Q: What does rev-vdW-DF2 give for (CH3)2NNH2 adsorbed on Ir(111) with a precoverage of 2.9 PF3 nm⁻² (slab area 1.03 × 10⁻¹⁴ cm² per cell)?
A: The minimum adsorbate–surface N–Ir distance is 2.15 angstrom, the longest C-N bond length in the adsorbate is 1.49 angstrom and the N–N bond distance in the adsorbate is 1.50 angstrom.